Ag2SiS3 [Cc], -3% uniaxial strain along [010], other dimensions held / r2SCAN / average nearest-neighbor distance ⟨dNN⟩: 2.227 Å / d_min(Ag–first shell): 2.478 Å / maximum first-shell Ag–neighbour separation r_max: 2.614 Å
TiTaSi2 [P2/m, monoclinic], at the lattice parameters of TiTaAl2 / PBEsol / average nearest-neighbor distance ⟨dNN⟩: 2.814 Å / ⟨dNN⟩ (Si site, 12-fold coordination): 2.861 Å
strontium monotelluride [Pm-3m, cubic], at the lattice parameters of BaTe / HSE06 / average nearest-neighbor distance ⟨dNN⟩: 3.660 Å / ⟨dNN⟩ (Sr site, 8-fold coordination): 3.660 Å
RbO3Cl [P21/m, monoclinic], at the lattice parameters of KO3Cl / HSE06 / average nearest-neighbor distance ⟨dNN⟩: 1.742 Å / ⟨dNN⟩ (Rb site, 9-fold coordination): 2.968 Å
Ag2GaBSe4 [I-4, tetragonal], at the lattice parameters of Ag2InBSe4 / r2SCAN / average nearest-neighbor distance ⟨dNN⟩: 2.310 Å / ⟨dNN⟩ (Ga site, 4-fold coordination): 2.486 Å
Ba2SrCu3O6 [C2/m, monoclinic], (100) in-plane biaxial strain of +2.4%, no out-of-plane cell relaxation / r2SCAN / average nearest-neighbor distance ⟨dNN⟩: 2.184 Å / d_min(O–first shell): 2.008 Å / maximum first-shell O–neighbour separation r_max: 2.019 Å
Rb2Na2SeTe [P4mm, tetragonal], at the lattice parameters of Cs2Na2SeTe / r2SCAN / average nearest-neighbor distance ⟨dNN⟩: 3.290 Å / ⟨dNN⟩ (Rb site, 9-fold coordination): 3.843 Å
NaCl-type lanthanum monoxide, (001) in-plane biaxial strain of +3%, no out-of-plane cell relaxation / r2SCAN / average nearest-neighbor distance ⟨dNN⟩: 2.574 Å / d_min(O–first shell): 2.574 Å / maximum first-shell O–neighbour separation r_max: 2.652 Å